* polar Pca2₁ Hf<sub>0.5</sub>Zr<sub>0.5</sub>O<sub>2</sub> containing Sr on 9.38% of cation sites together with compensating O-site vacancies on 4.69% of O sites, stress-free, one Zr<sub>15</sub>Hf<sub>14</sub>Sr<sub>3</sub>O<sub>61</sub> SQS, monodomain, 1 = long axis, 3 = polarization direction with fluorite as the nonpolar reference: DFT-r2SCAN (remark: not checked against measurements) elastic constant C<sub>44</sub> 71 GPa, elastic constant C<sub>55</sub> 55 GPa, elastic constant C<sub>66</sub> 84 GPa
* polar orthorhombic ZrO<sub>2</sub> with Ti substituting for 12.5% of the cations, coherently strained (111) film, +2% biaxial, disorder represented by one Zr<sub>28</sub>Ti<sub>4</sub>O<sub>64</sub> quasirandom cell, single ferroelectric domain, 1-axis long, 3-axis parallel to the fluorite-referenced polarization: DFT-r2SCAN (remark: not checked against measurements; the polar phase is strongly distorted) elastic constant C<sub>44</sub> 70 GPa, elastic constant C<sub>55</sub> 8 GPa, elastic constant C<sub>66</sub> 69 GPa
* polar orthorhombic (Pca21) Hf0.5Zr0.5O2 with La on 3.12% of the cation sites and F on 1.56% of the anion sites, stress-free, one quasi-random Zr16Hf15LaO63F cell, single domain, axis 1 the long one and 3 along the polarization as counted from fluorite: r2SCAN+rVV10 (remark: not checked against measurements) elastic constant C<sub>44</sub> 90 GPa, elastic constant C<sub>55</sub> 89 GPa, elastic constant C<sub>66</sub> 126 GPa
* polar Pca2₁ HfO<sub>2</sub> containing La on 6.25% of cation sites together with compensating O-site vacancies on 1.56% of O sites, coherently strained (111) film, -3% biaxial, disorder represented by one Hf<sub>30</sub>La<sub>2</sub>O<sub>63</sub> quasirandom cell, single ferroelectric domain, 1-axis long, 3-axis parallel to the fluorite-referenced polarization: DFT-PBEsol (remark: not checked against measurements) elastic constant C<sub>44</sub> 81 GPa, elastic constant C<sub>55</sub> 75 GPa, elastic constant C<sub>66</sub> 111 GPa
* polar orthorhombic (Pca21) Hf0.5Zr0.5O2 with Ba on 6.25% of the cation sites and compensating vacancies on 3.12% of the O sites, (111) film at +2% biaxial strain, one quasi-random Hf15Zr15Ba2O62 cell, single domain, axis 1 the long one and 3 along the polarization as counted from fluorite: DFT (LDA) (remark: not checked against measurements; the polar phase is strongly distorted) elastic constant C<sub>44</sub> 76 GPa, elastic constant C<sub>55</sub> 61 GPa, elastic constant C<sub>66</sub> 73 GPa
* polar orthorhombic (Pca21) HfO2 with In on 12.5% of the cation sites and Ta on 12.5% of the cation sites, stress-free, one quasi-random Hf24In4Ta4O64 cell, single domain, axis 1 the long one and 3 along the polarization as counted from fluorite: r2SCAN+rVV10 (remark: not checked against measurements) elastic constant C<sub>44</sub> 94 GPa, elastic constant C<sub>55</sub> 89 GPa, elastic constant C<sub>66</sub> 131 GPa
* polar Pca2₁ HfO<sub>2</sub> containing La on 12.5% of cation sites together with compensating O-site vacancies on 3.12% of O sites, coherently strained (001) film, -2% biaxial, disorder represented by one Hf<sub>28</sub>La<sub>4</sub>O<sub>62</sub> quasirandom cell, single ferroelectric domain, 1-axis long, 3-axis parallel to the fluorite-referenced polarization: DFT-r2SCAN (remark: not checked against measurements; the polar phase is strongly distorted) elastic constant C<sub>44</sub> 78 GPa, elastic constant C<sub>55</sub> 67 GPa, elastic constant C<sub>66</sub> 95 GPa
* polar Pca2₁ ZrO<sub>2</sub> containing Gd on 6.25% of cation sites together with compensating O-site vacancies on 1.56% of O sites, coherently strained (111) film, -2% biaxial, disorder represented by one Zr<sub>30</sub>Gd<sub>2</sub>O<sub>63</sub> quasirandom cell, single ferroelectric domain, 1-axis long, 3-axis parallel to the fluorite-referenced polarization: DFT-PBEsol (remark: not checked against measurements; the polar phase is strongly distorted) elastic constant C<sub>44</sub> 57 GPa, elastic constant C<sub>55</sub> 57 GPa, elastic constant C<sub>66</sub> 89 GPa